Calculated properties

r2SCAN run on Sc2Rh4GaSn (R-3m, no. 166) finished: fractional change in magnetic moment per fractional change in volume = 9.64, bulk modulus B = 174 GPa
r2SCAN run on Sr2AgZn (P21/m, no. 11) finished: minimum Ag–Zn interatomic distance = 2.71 Å, minimum Sr–Ag interatomic distance = 3.32 Å
r2SCAN run on Mg12Ag2Ga5 (C2/m, no. 12) finished: ⟨V_Bader⟩(Mg) = 8.9 Å^3, ⟨V_Bader⟩(Ag) = 46.6 Å^3, ⟨V_Bader⟩(Ga) = 36.6 Å^3
r2SCAN run on LaAu9In2 (R-3m, no. 166) finished: 5d-projected electron count per La site in the occupied bands = 2.0, normalized first moment of the occupied La 5d projected density of states about E_F = -3.34 eV, 4f-projected electron count per La site in the occupied bands = 0.2, normalized first moment of the occupied La 4f projected density of states about E_F = -2.46 eV, 5d-projected electron count per Au site in the occupied bands = 9.7, normalized first moment of the occupied Au 5d projected density of states about E_F = -4.68 eV
r²SCAN+rVV10 run on C8H30N4O24Sc2 (P-1, no. 2) finished: energy above the convex hull = 382 meV per atom, E_coh per atom = 4.19 eV atom⁻¹, crystallographic density D_x = 1.76 g/cc
r2SCAN run on Zr2BiSb2 (P4/mbm, no. 127) finished: ΔH_f = -0.55 eV atom⁻¹
r²SCAN+rVV10 shifted to the HSE06 gap run on AuPS4 (P-1, no. 2) finished: static refractive index n(0) = 2.44, high-frequency relative permittivity = 5.96, n at 589 nm = 2.71, long-wavelength Δn = 0.694, birefringence at a wavelength of 589 nm = 0.968, absorption threshold for vertical transitions at α = 1 μm⁻¹ = 2.37 eV
r²SCAN+rVV10 run on Pd3IrTe8 (C2/m, no. 12) finished: average Pd Bader charge = -0.17 e, average Ir Bader charge = -0.39 e, average Te Bader charge = 0.11 e
r2SCAN run on Sr2Zn15Al2 (R-3m, no. 166) finished: interband part of Im ε(ω) at a photon energy of 0.5 eV = 121, interband part of Im ε(ω) at a photon energy of 0.75 eV = 74, interband part of Im ε(ω) at a photon energy of 1 eV = 53, interband part of Im ε(ω) at a photon energy of 1.25 eV = 47, interband part of Im ε(ω) at a photon energy of 1.5 eV = 45, interband part of Im ε(ω) at a photon energy of 2 eV = 43
r2SCAN run on Zr2MnIr4Si3 (P-4m2, no. 115) (remark: metallic, and in good metals electrons carry most of the heat) finished: Pugh ratio (K/G) = 3.30, longitudinal sound velocity v_L = 5.14 km/s, transverse sound velocity = 2.39 km/s, mean sound velocity v_m = 2.69 km/s, Θ_D = 318 K, minimum lattice thermal conductivity κ_min = 0.87 W/m-K
r²SCAN+rVV10 run on La4Mn2As5 (P-3m1, no. 164) finished: volume = 26.0 Å3/atom
r²SCAN+rVV10 run on AgC2S2O6F6 (P-1, no. 2) finished: Pugh ratio (K/G) = 2.42, longitudinal sound velocity v_L = 2.98 km/s, transverse sound velocity = 1.54 km/s, mean sound velocity v_m = 1.72 km/s, Θ_D = 217 K, minimum lattice thermal conductivity κ_min = 0.61 W/m-K